First-principles data

## amorphous InGaZnO4 of low density (5.53 g/cm³), O atom (bonded to 3 In and 1 Zn at 1.94 to 2.18 Å), defect-free, quenched sample 8
LAK on r²SCAN geometries results
remark: such values missed their lab check; a learned potential made the glass
quadrupole coupling C_Q of ¹⁷O: -2.30 MHz